MnCo2Zn3 (space group #65), (001) plane strained biaxially by -0.5%
functional: PBEsol+DMFT
highest long-lived on-site d-electron moment in the paramagnetic (PM) phase: 3.109 Bohr magnetons
max. instantaneous d moment: 3.317 Bohr magnetons

L21 MnCo2Al, (110) plane strained biaxially by +1.6%
functional: PBEsol+DMFT
highest long-lived on-site d-electron moment in the paramagnetic (PM) phase: 3.228 Bohr magnetons
max. instantaneous d moment: 3.453 Bohr magnetons

Cr3BP (space group #63), same cell size and shape as Cr3CP
functional: PBEsol+DMFT
highest long-lived on-site d-electron moment in the paramagnetic (PM) phase: 0.510 Bohr magnetons
max. instantaneous d moment: 1.974 Bohr magnetons
quasiparticle mass renormalisation: 1.456

Fe4Ir (space group I4/m), +1.2% biaxial strain in the (100) plane
functional: PBEsol+DMFT
highest long-lived on-site d-electron moment in the paramagnetic (PM) phase: 2.039 Bohr magnetons
max. instantaneous d moment: 2.480 Bohr magnetons